{"compound": "Si diffusion step along Si⁰–Si³⁺–O in SiO2/Si(110) interface model A (entry 7, d(Si–Si) = 2.34 Å, ∠Si–O–Si = 131°)", "method": "r2SCAN (CP2K, relaxed, arrangements: 3)", "energy change in the hop [eV]": 0.000}